RbHg2F8 (C2/m) by r2SCAN+rVV10 => DOS at EF with SOC 0.78 per eV per atom
VRh3Ga2 (P4/mmm) by r2SCAN => unscreened plasma frequency 3.49 eV, root-mean-square Fermi velocity 4.36 ×10⁵ m/s, ρλ 19.5 ×10⁻¹⁶ Ω m², ħω_p,min 3.47 eV, ωp,max 3.54 eV, electrical resistivity times electron mean free path (ρ·λ) for transport along the best axis 19.0 ×10⁻¹⁶ Ω m²
PdGeS3 (C2/m) by r2SCAN+rVV10 => single-crystal elastic constant C46 1.6 GPa
Ba2GaF8 (P-1) by r2SCAN (remark: metallic, and in good metals electrons carry most of the heat) => ratio of bulk to shear moduli (K/G) 2.59, longitudinal sound velocity 3.98 km/s, shear sound velocity 2.01 km/s, average elastic wave velocity vm 2.25 km/s, Debye temperature (ΘD) 274 K, κ_min 0.74 W/mK
Cs2KNp3O12 (R-3m) by r2SCAN => cell volume per atom 18.9 Å³/atom
Mg6Ag10In (P-31m) by r2SCAN => CIE L* 88, a* 2, CIELAB b* -4, C* value in CIELAB color space 5
Cd2GeSe4 (I-42m) by r2SCAN+rVV10 => hull distance 10 meV per atom, E_coh per atom 3.05 eV per atom, ρ 5.21 g/cm3
PbAm2Si2S8 (Cc) by r2SCAN => closest Si–S contact distance 2.11 angstrom, closest Am–S contact distance 2.78 angstrom, closest Pb–S contact distance 2.85 angstrom
AgCuFeO4 (C2/m) by HSE06 => calculated smallest direct band-gap energy Eg,dir 1.17 eV
CsDyTe4 (P4/nbm) by r2SCAN+rVV10 => energy offset between the first and second valence bands 0.77 eV
TlNbB2O6 (Pna21) by r2SCAN => effective mass of holes in the b direction 1.4 mₑ, c-axis hole effective mass 2.9 mₑ, a-axis hole effective mass 4.6 mₑ
ScZnAlGe2 (P3m1) by r2SCAN => unscreened Drude plasma frequency ħω_p 2.73 eV, minimum unscreened plasma energy over polarizations 2.30 eV, lowest plasmon excitation energy 15.64 eV, solar absorptivity of the opaque material 50 %, luminous transmittance T_lum for a 10 nm thin film 24 %, width of the hyperbolic frequency range 0.02 eV
Mg2Pd9Au (P4/mmm) by r2SCAN => closest Mg–Pd contact distance 2.77 angstrom, distance between nearest palladium atoms 2.77 angstrom, closest Pd–Au contact distance 2.78 angstrom
TaNiPd2 (Pmmn) by r2SCAN => ε1 at 633 nm 8.7, imaginary permittivity ε″ at 633 nm 31
Sr2LaRuO6 (P21/c) by r2SCAN => Vzz(Sr) -5.05 ×10²¹ V/m², Sr quadrupolar asymmetry parameter ηQ 0.26, magnitude of CQ(Sr) 37.2 MHz, highest Sr NQR frequency 6.17 MHz, Vzz(La) 3.45 ×10²¹ V/m², La quadrupolar asymmetry parameter ηQ 0.34
Cs3RhH6 (Fm-3m) by r2SCAN => energy offset between the first and second valence bands 0.00 eV